[hybrid DFT (HSE06)] Cs2Pt3S4 (space group #69): theoretical energy gap = 2.7 eV
[vdW-DF-C09] Mo3Zn2N(001) slab (space group #213), 5.0 Å film: E_vac − EF = 4.0 eV
[WC] NbW3 (space group #225): density of states within about 0.2 eV of the Fermi energy = 0.405 states/eV per atom, mean Fermi velocity ⟨vF⟩ = 7.933 10⁵ m/s
[DFT (r2SCAN)] Hf3Cr2N5 (space group I4/mmm), (110) surface, 8.8 Å film: magnetic moment per atom = 0.6 μB/atom
[DFT (r2SCAN)] Pd8AgZn2(010) slab (space group #71), 10.3 Å film: E_vac − EF = 4.8 eV
[r²SCAN+D3(BJ)] MgPSe3, Bi_Se in a sheet, 1 in 24 (remark: doubtful): ionization potential = 5.6 eV
[DFT (r2SCAN)] 4H-SiC(10-10) slab, 10.7 Å film, hydrogen-capped: distance between the slab's top and bottom atomic planes, not counting H = 9.739 Å, closest contact distance among atoms other than hydrogen = 1.872 Å
[hybrid DFT (HSE06)] CaYSe2F(100) slab (space group #129), 4.0 Å film: theoretical energy gap = 2.5 eV
[hybrid DFT (HSE06)] CaGaI3 (space group #12), neutral V_Ga, 30-atom cell: theoretical widest DOS gap near the Fermi level EF = 3.620 eV, theoretical HOMO-LUMO gap = 0.000 eV
[DD-r²SCANH] CaSiN2 (space group #122): theoretical widest DOS gap near the Fermi level EF = 6.214 eV, theoretical HOMO-LUMO gap = 6.214 eV; vs expt.: CaSiN2 (orthorhombic, Pbca): optical gap 4.16 eV (approximate value, diffuse reflection spectrum)
[DFT (r2SCAN)] LiCdPSe4(100) slab (space group #82), 9.3 Å film: γ_surf = 0.3 J m-2
[r²SCAN+D3(BJ)] WTiMo2S8 (space group #44), neutral W_Mo, 24-atom cell, from the pure elements: formation enthalpy = 0.2 eV
[DD-r²SCANH] Al3PAsSb (space group #20), Ga_Al (next to 2 P and 2 Sb), 1 in 12: theoretical widest DOS gap near the Fermi level EF = 1.959 eV, theoretical HOMO-LUMO gap = 1.959 eV
[DFT (PBEsol)] Fe3Co2 (space group #139): theoretical energy gap = 0.0 eV
[HSE03] NbNi3 (space group P63/mmc): density of states within about 0.2 eV of the Fermi energy = 0.408 states/eV per atom
[hybrid DFT (HSE06)] ordered AlP0.125As0.625Sb0.25 (space group #6), neutral P_Sb (site 1 of 2), 48-atom cell: theoretical widest DOS gap near the Fermi level EF = 1.621 eV, theoretical HOMO-LUMO gap = 1.621 eV
[HSE12] RaSr2F6(100) slab (space group #139), 6.3 Å film: theoretical lowest direct bandgap = 7.277 eV
[HISS] Sc5C (space group #166), P_C, 1 in 4: density of states within about 0.4 eV of the Fermi energy = 0.862 states/eV per atom
[DFT (r2SCAN)] YCr2O6 (space group #162): length of lattice vector a = 4.933 Å, cell parameter along the c axis = 4.802 Å, density = 4.741 g/cm³, mean nearest-neighbour distance = 1.916 Å, shortest interatomic distance d_min = 1.869 Å
[mBEEF] CsCuSe(100) slab (space group #63), 8.2 Å film (remark: doubtful: it includes the strain energy of another functional's geometry): γ_surf = 0.3 J m-2
[SevenNet-0 (machine-learned potential)] BiGaO2S (space group #99), As_S, 1 in 6: energy of substitution = 2.0 eV
[HISS] Y2RhAl4Ge2 (space group #139): density of states within about 0.2 eV of the Fermi energy = 0.190 states/eV per atom
[DFT (LDA)] Sc4CuTe (space group #11), I_Te, 1 in 4 (remark: doubtful: it includes the strain energy of another functional's geometry): energy of substitution = 0.9 eV
[hybrid DFT (HSE06)] AuCu4MgZn3 (space group #42): volume per atom = 14 Å³/atom
[DFT (r2SCAN)] ordered Ta0.5Nb0.5Pt7 (space group #123), neutral V_Pt (site 5 of 5), 32-atom cell: average outward relaxation of the first-neighbor shell around the defect = -0.064 Å, maximum host-atom displacement Δr_max = 0.089 Å
[DFT (PBEsol)] Si(010) slab (space group #11), 11.5 Å film, hydrogen-capped: E_vac − E_CBM = 3.5 eV
[HSE12s] Cr3N(11-20) slab (space group #182), 9.2 Å film: theoretical energy gap = 0.0 eV
[hybrid DFT (HSE06)] Pd5SnSe (space group #123), neutral Sn_Pd (11-fold site), 28-atom cell: density of states within about 0.4 eV of the Fermi energy = 0.400 states/eV per atom
[HISS] ScRu2P2 (space group I4/mmm), (100) surface, 6.0 Å film: density of states within about 0.2 eV of the Fermi energy = 0.397 states/eV per atom
[DFT (PBEsol)] Hg2ZnSeTe2(010) slab (space group #8), 6.6 Å film: ionization potential = 5.2 eV
[DFT (r2SCAN)] ordered W0.25Mo0.75 (space group #223): length of lattice vector a = 5.035 Å
[hybrid DFT (HSE06)] PtNi2Cu3Al6 (space group #99), Ag_Ni (site 1 of 2), 1 in 8: density of states within about 0.4 eV of the Fermi energy = 0.179 states/eV per atom